Computed values

formula; symmetry; case; method; result
Mg2MnI6; P-31m; sheet, 1 layer; rVV10; ΔEf -1.09 eV atom⁻¹
CsNaHgF6 (cesium sodium mercury fluoride); P312; (11-20) surface, film 11.8 angstroms in thickness; PBEsol; electron affinity (EA) 7.54 eV
Ga3AlP3Sb; R3m; (11-20) surface, 4.0 Å film; PBEsol+D3(BJ); electron affinity (EA) 3.59 eV
RuCo2PtAl4 intermetallic; R-3m; neutral vacancy on the Co sublattice, 32 atoms/cell; r²SCAN+rVV10; density of states within about 0.4 eV of the Fermi energy 0.339 states/eV per atom